Within r²SCAN, AuAsO4 (space group C2/c) is found to have a band-gap shift per unit pressure of 51.0 meV/GPa, a calculated volume deformation potential of the band gap aV of -1.08 eV, a calculated dE_g^dir/d ln V of -1.37 eV and a bulk modulus B of 21.1 GPa. Within r2SCAN+rVV10, NiAs-type MnTe is found to have a band-gap shift per unit pressure of -78.0 meV/GPa, a calculated volume deformation potential of the band gap aV of 4.40 eV, a calculated dE_g^dir/d ln V of 2.56 eV, a log-log slope of magnetic moment versus volume of 0.26 and a bulk modulus B of 56.5 GPa. When it is measured, the bulk modulus is 54 GPa.